[DLPNO-CCSD(T)/CBS//B3LYP-D4 plus ωB97M-V/SMD solvation] Si–C bond cleavage in the low-k organosilicate cluster model Si(OH)2F–CH3 by two HF molecules in aqueous solution, extra explicit H2O: 3, etchant: 1 mol/L, preassociated, mechanism: associative (remark: this method missed its lab check; B3LYP-D4 and ωB97M-V disagree, so the saddle may be misplaced): Gibbs energy of activation at 25 °C taken as the largest increase from the reactants or any preceding minimum = 144.9 kJ/mol, log₁₀(k_TST/s⁻¹) per bond (25 °C, [preassociated etchant] = 1 M) = -12.6
[PBEsol ΔSCF on r²SCAN+rVV10 geometries] (0001) surface of β-Si3N4 with NH2 and NH coverages of 6.0 and 6.0 nm⁻², C atom (in a molecule with no bond to the surface; bonded to 3 H and N; one of 6 alike) of intact adsorbed HfCp(NMe2)3, adsorption density 0.67 nm⁻² (remark: its lab check passed, but had no case like this): C 1s binding energy (referenced to the vacuum level of the adsorbate-free surface, calibrated to one measured line) = 290.14 eV
[r²SCAN+rVV10] a-Si:H supercell of composition H12Si108 (hydrogen atomic fraction 10%), one CH4 molecule, at one cell's bottleneck, in a ring of 10 Si atoms, centred 2.05 Å from the nearest atom of the undisturbed glass, closest contact H to Si 1.78 Å, at the transition state (remark: a learned potential made the glass; bonds of the glass change; a lower path may be missing): 7th highest harmonic vibrational wavenumber of the guest in the rigid glass = 1330 cm⁻¹, 8th highest harmonic vibrational wavenumber of the guest in the rigid glass = 1210 cm⁻¹, 9th highest harmonic vibrational wavenumber of the guest in the rigid glass = 1170 cm⁻¹, 10th highest harmonic vibrational wavenumber of the guest in the rigid glass = 700 cm⁻¹, 11th highest harmonic vibrational wavenumber of the guest in the rigid glass = 570 cm⁻¹, 12th highest harmonic vibrational wavenumber of the guest in the rigid glass = 430 cm⁻¹
[RPBE//r²SCAN+rVV10] otherwise clean Ge(001)-2×1 with an in-plane strain of −1.5%, reaction SiH2Cl* → SiH2* + Cl* (decomposition of an adsorbed fragment; the group's Cl moves to a surface Ge atom that is three or more bonds from its site, and its Si atom bonds to a surface Ge atom that is two bonds from its site) at the two atoms of one dimer (Ge-SiH2Cl and Ge-Cl), 2.48 nm² simulation cell (remark: not checked against measurements; a state with two lone dangling bonds may have a lower, spin-polarized form; the reference surface relaxed to a lower form): net energy change on reaction, ΔE = 0.68 eV
[HSE06] β-Ga2O3 [C2/m], Mg-vacancy pair (Mg_Ga–V_Ga), on a 4-coordinated Ga (⟨Ga–O⟩ = 1.84 Å) and a 6-coordinated Ga (⟨Ga–O⟩ = 2.00 Å), M = 1 μB (q = +1) and 2 μB (q = 0), metastable structure at q = +1, 0 (remark: the same atoms are lower as another defect; may be a broken-symmetry spin state; one charge is never the lowest (negative U); the pair isn't bound at some charges; such energies were too low in their lab check): vertical photoluminescence energy for electron capture at charge +1 = 1.97 eV, vertical electron photoionization energy of the defect in charge state 0 = 4.19 eV
[PBEsol on HSE06 geometries] InGaZnO4 [P2/m], N-vacancy pair (N_O–V_In), Ga and Zn ordered in rows, charge -1, spin 1/2, on the In site with 6 O at a mean 2.19 Å and the O site with 1 Ga and 3 In at a mean 2.15 Å, about C1 symmetry, nucleus: Zn with 4 O at 1.93 to 2.10 Å, 2.92 Å from the atom with the most spin (remark: this charge is never the stable one; the isotropic part lacks core polarization): isotropic part of the zinc-67 hyperfine coupling = -1.35 MHz, Zn-67 anisotropic HFCC A_dip (A∥ = A_iso + 2A_dip) = 0.46 MHz
[optB88-vdW//rev-vdW-DF2] MoP(PF3)3/β-Mo2N(001) (mixed Mo/N termination) (remark: the same calculation in rev-vdW-DF2 missed its lab check; some starts fell apart, so it may be short-lived): reaction energy to form it from solid molybdenum and gaseous HF, PH3 and H2 = -10.24 eV
[DD-PBE0 on HSE06 geometries] wurtzite AlN [P63mc], Hf on Al's site next to Sc on Al's site, charge 0, spin 1/2, about C1 symmetry, nucleus: Sc with 4 N at 2.05 to 2.11 Å, part of the defect and with the most spin (remark: transition-metal guests' couplings missed their lab check; the orbital term is left out, and may be large): ⁴⁵Sc isotropic hfc constant = 23.3 MHz, b(⁴⁵Sc) (where A∥ = a + 2b) = 31.2 MHz
[r2SCAN] Si substituting for Al at the coincidence interface of Al3Sc(111) with Si-terminated 3C-SiC(111), one solute atom per 1.16 nm², matched at 4:13 surface cells, rotated by 13.9°, SiC strained by 4.1% and 4.1% (remark: not checked against measurements; an idealized interface, with no sites tried inside the SiC; the conductor would break within itself first; includes a transfer of charge that parted faces wouldn't have): segregation energy at the SiC fracture surface relative to substitutional solute in bulk Al3Sc (negative if favourable) = 0.15 eV
[HSE06] rock-salt MgO, B-Na pair (B_Mg–Na_Mg), lowest formation energy configuration for each q (remark: the supercell may bias an open shell's anisotropy; not checked against measurements): Fermi level above EV at which the stable charge state changes between 0 and -1, for a hydrostatic volume change of -1.5% = 6.336 eV, Fermi level above EV at which the stable charge state changes between 0 and -1, for a hydrostatic volume change of +1.5% = 6.321 eV, charge transition level ε(0/-1) relative to the VBM at -2% biaxial strain in the (001) plane, most favorable defect orientation = 6.313 eV, ε(0/-1) − E_VBM for the lowest-energy orientation under [110] uniaxial stress at -1% strain = 6.298 eV, ε(0/-1) − E_VBM for the lowest-energy orientation under [110] uniaxial stress at +1% strain = 6.270 eV
[LC-ωPBE-D3(BJ)/SMD//B3LYP-D4] HF2⁻ attack on a SiF3-N(CH3)SiH3 cluster representing SiCN with Si–N bond rupture in aqueous medium, associative pathway, 3 additional explicit waters, etchant concentration 1 mol/L (remark: this method missed its lab check): Gibbs energy of the third reaction intermediate (adduct) minus the summed Gibbs energies of the individual reactants at 25 °C = -56.0 kJ/mol, ΔG(separated reactants → TS4) at 25 °C (H transfer with Si–N bond breaking) = -26.8 kJ/mol, Gibbs free energy change from the separated reactants to the product complex at 25 °C = -63.8 kJ/mol
[r²SCAN+rVV10] Hf(NMe2)4 adsorbed on bare diamond(100), with symmetric dimers (2×1), molecular adsorption, coverage 0.99 nm⁻² (remark: partly dissociated, with a bond stretched by over 18%; at best metastable, as a reacted form is lower in r2SCAN+rVV10): shortest bond from adsorbate Hf to surface C = 2.35 Å, shortest bond from adsorbate N to surface C = 1.50 Å, maximum adsorption-induced Hf–N bond length change = 0.518 Å, maximum adsorption-induced C–N bond length change = 0.029 Å, maximum adsorption-induced C–H bond length change = -0.010 Å
[r2SCAN] N-vacancy defect near the interface between Si3N4 and Si(111), z = 0.8 Å into a-Si3N4 (z = 0 at interface 1), bonding neighbors: 3 Si (remark: one site in one model; the same calculation in HSE06 missed its lab check): spacing of the (q/q−1) and (q+1/q) charge transition levels, U_eff = ε(q/q−1) − ε(q+1/q), at q = 0 = -0.21 eV
[HSE06] ferroelectric orthorhombic HfO2, Ti dopant on a Hf site, charge +2, spin 1, about C1 symmetry, nucleus: O with 2 Hf at 2.17 to 2.28 Å, 1 Ti at 2.25 Å and 1 O at 2.49 Å, with the most spin (remark: a lower, rearranged state exists; the electron may be partly the host's own): l = 1 component of the spin population in the atom's PAW sphere = 0.686 electrons
[r²SCAN ΔSCF on r²SCAN+rVV10 geometries] Si(100)-(2×1):F with F–Si–Si–F dimers, I atom (bonded to Si of the surface) of reacted SiH2I2 (split into FH2ISi (with F from the slab, with no bond to the surface) and I (on Si)), adsorption density 0.85 nm⁻² (remark: not checked against measurements; other products may be lower): ΔBE(I 3d5/2) vs. I bonded to Si in SiH2I2(g) = -0.90 eV, ΔBE_initial(I 3d5/2) vs. I bonded to Si in SiH2I2(g) = 1.00 eV, I 3d5/2 core-level shift minus its initial-state part, relative to I bonded to Si in gas-phase SiH2I2 = -1.90 eV
[PBEsol + Boltzmann transport] MoCo2B4 [Immm] (remark: the same calculation in r2SCAN missed its lab check): electron mean free path in the a direction at 295 K, as the ρλ product over the electron-phonon resistivity = 13.6 nm, phonon-limited electron mean free path at 295 K along the b axis, calculated as ρλ divided by the phonon-limited resistivity = 13.4 nm, phonon-limited electron mean free path at 295 K along the c axis, calculated as ρλ divided by the phonon-limited resistivity = 15.6 nm, λe along a (current-weighted, T = 295 K) = 15.6 nm, current-weighted electron mean free path along the b axis at 295 K = 15.0 nm, λe along c (current-weighted, T = 295 K) = 16.9 nm
[r²SCAN on r²SCAN+rVV10 geometries] HfS2(P-3m1):Cl_S 5.56%, 1.7×10²¹ cm⁻³, bulk layered host at its undoped r2SCAN+rVV10 lattice constants, regularly spaced neutral dopants, without spin-orbit effects (remark: not checked against measurements): rigid-band Fermi level above the CBM of the pristine host at the same electron density = 0.186 eV, rigid-band density of states at the Fermi level of the undoped host at the same electron concentration = 1.6e+22 per eV per cm³
[optB86b-vdW on r²SCAN geometries] W [Pm-3n], Pt migration by the vacancy mechanism, on W's site, paired with a vacancy of W (remark: not checked against measurements): migration energy for three-dimensional diffusion = 3.39 eV, E_saddle,max (solute hops) − E_min (solute–vacancy pair) = 2.81 eV, vacancy–solute binding energy, positive for attraction = 0.38 eV
[r²SCAN (VASP)] Ag [Fm-3m], Te_Ag at the (111) CTB, ΔE = E(site) − E(bulk site) (remark: not checked against measurements): E_seg (hexagonal stacking, 0.0 Å from the fault midplane) = -0.031 eV, site energy at 2.4 Å from the fault center (cubic stacking) = -0.028 eV, site energy at 4.8 Å from the fault center (cubic stacking) = -0.002 eV
[LAK on r²SCAN geometries] amorphous In-Zn mixed oxide with a molar In-to-Zn ratio of 2:1, O atom (bonded to 2 In and 2 Zn; 2.52 Å from the defect) at interstitial H (charge -1; as H on metal; nearest metals In at 1.8 Å, In at 2.1 Å, In at 2.4 Å, Zn at 3.0 Å and Zn at 3.1 Å) (remark: such values missed their lab check; a learned potential made the glass; usually not the lowest form at this charge): ¹⁷O quadrupolar coupling constant C_Q = 3.37 MHz
[PBEsol on rescaled r²SCAN geometries] VSi2 [P6222], suspended (10-10)-oriented film, 1.13 nm in thickness,, 17 atomic planes thick, silicon outermost on each side, initially 0.64 Å from the silicon plane beneath (remark: not checked against measurements): energy ΔE above the bulk crystal at T = 0 K with diamond-phase Si as the reservoir for atoms in excess of stoichiometry = 0.292 eV atom⁻¹, 0 K surface excess energy per nominal area with a diamond-cubic silicon reservoir for off-stoichiometric atoms = 2.13 J/m²
[r²SCAN+rVV10] CF2 on α-cristobalite SiO2(101) with 4.9 Si-H/nm², molecular adsorption, coverage 0.61 nm⁻² (remark: at best metastable, as a reacted form is lower in r2SCAN+rVV10): slab deformation energy = 0.01 eV, adsorbate deformation energy = 0.00 eV, adsorbate-surface interaction energy relative to the deformed fragments = -0.22 eV, nonlocal correlation contribution to the adsorption energy (dispersion) = -0.12 eV, change in vibrational zero-point energy (ZPE) due to adsorption = 0.02 eV, highest harmonic wavenumber of the adsorbate = 1213 cm⁻¹
[rev-vdW-DF2] alpha-phase Al2O3 with a clean exposed (1-102) plane, ordered monolayer of the phosphonic acid C6H7O3P (R-PO(OH)2 → RPO3H* + H*, R = phenyl, H* on a surface anion) (remark: this kind of calculation missed its lab check; at one density or more, protons moved, so the layer isn't quite the equation's product): more stable of the coverages 2.74 and 4.11 by energy per molecule = 4.11 molecules/nm²
[PBEsol on HSE06 geometries] zinc-blende InP, P-P pair (P_In–P_In), charge -1, spin 1/2, about C1 symmetry, nucleus: In with 4 P at 2.55 to 2.58 Å, 3.83 Å from the atom with the most spin (remark: this charge is never the stable one; the isotropic part lacks core polarization): isotropic part of the ¹¹⁵In hyperfine interaction = 176 MHz, axial hyperfine parameter b for indium-115 (with A∥ = a + 2b) = 4.53 MHz
[PBEsol on r²SCAN+rVV10 geometries] vacuum-separated HfO2 (111) slab containing 6 cation layers and constructed from the monoclinic structure (space group P21/c), 2 substitutional La (surface-layer Hf site) and 1 V_O per 49 Å² supercell, clean slab (remark: the same calculation in r2SCAN+rVV10 missed its lab check): relative energy of La at this site vs. the film center (negative if more stable here) = -1.584 eV per La
[r²SCAN on r²SCAN+rVV10 geometries] ZnO(0001) (wurtzite, hydroxylated, 5.6 bridging OH/nm²), Zn atom (in C2H5Zn; bonded to C, and to 2 O of the surface) of reacted ZnEt2 (split into C2H5Zn (on O) and C2H5 (on Zn)), adsorption density 0.92 nm⁻² (remark: the slab has an unscreened polarization field; other products may be lower): net Bader charge of the zinc atom in the ground state = 1.04 e, net Bader charge of the core-ionized zinc atom, core-hole charge included = 1.60 e, core-hole-induced increase in the adsorbate's Bader electron count (overestimates CT) = 0.24
[r2SCAN] monolayer of AlGaTe3 adopting the α-In2Se3 structure, layer sequence Te–Ga–Te–Al–Te from top to bottom, AbBaC-stacked polar form on the polar form's lattice, the polar form being the one with its fourfold metal below (remark: not checked against measurements; the gap closes away from the polar form, so it's sensitive to the k-mesh; the polar form is unstable): relative energy with respect to the polar structure = -2.48 meV per 5-atom cell
[HSE06] rutile GeO2 [P42/mnm], Ir dopant on a Ge site, charge 0, spin 1/2, about D2h symmetry, nucleus: Ir with 6 O at 1.94 to 1.97 Å, part of the defect and with the most spin: atomic spin population (Voronoi partitioning) = 0.693 electrons, atomic s spin population ρs (PAW sphere) = 0.044 electrons, l = 1 component of the spin population in the atom's PAW sphere = 0.004 electrons, integrated d spin density inside the atomic PAW sphere = 0.697 electrons
[r2SCAN] Ta2N [P-3m1], freestanding nanowire (growth direction [2-1-10], diameter 0.58 nm), 6 atoms per unit cell, composition Ta4N2, T = 300 K, transport along the wire axis (remark: not checked against measurements; magnetic here, unlike the bulk, perhaps spuriously): ballistic-limit conductance (chemical potential shift Δμ = -0.2 eV) = 3.97 G₀, ballistic-limit conductance (chemical potential shift Δμ = -0.1 eV) = 4.00 G₀, ballistic-limit conductance (chemical potential shift Δμ = +0.1 eV) = 4.05 G₀, ballistic-limit conductance (chemical potential shift Δμ = +0.2 eV) = 4.95 G₀
[optB88-vdW//rev-vdW-DF2] bond scission step SiH3Cl* → SiH2Cl* + H* on the Ni/Si-terminated (111) facet of NiSi at an initial coverage of 6.9 Cl* per nm², periodic surface cell of 1.16 square nanometres (remark: not checked against measurements; the layer rearranges into a higher form than its reference, and a lower one may exist): reaction energy relative to isolated adsorbed species, without coadsorbate interactions = 0.12 eV
[PW6B95-D3(BJ)//ωB97X-D3(BJ)] gas-phase ligand exchange Rh(acac)(cod) + AlH(CH3)2 → RhH(cod) + Al(acac)(CH3)2, acac: acetylacetonate, cod: 1,5-cyclooctadiene (remark: not checked against measurements): enthalpy of reaction at 298 K = -82.7 kJ/mol
[HSE06 ΔSCF on r²SCAN+rVV10 geometries] amorphous Ta2O5 with a surface OH density of 4.7 nm⁻², O atom (in C8H20N2OTa; bonded to H and Ta) of the adsorbed product of the step O-Ta(NtBu)(NEt2)2* + H2O → O-Ta(NtBu)(NEt2)(OH)* + HNEt2 (earlier: Ta(NtBu)(NEt2)3 binds at O-H and loses NEt2 as HNEt2), adsorption density 0.79 nm⁻² (remark: its lab check passed, but had no case like this; one small patch, and a learned potential made the glass; the surface is metastable, as it has a lower form; the product may have lower forms): O 1s binding energy (referenced to the vacuum level of the adsorbate-free surface, calibrated to one measured line) = 536.96 eV, O 1s binding energy shift relative to the substrate peak = 1.64 eV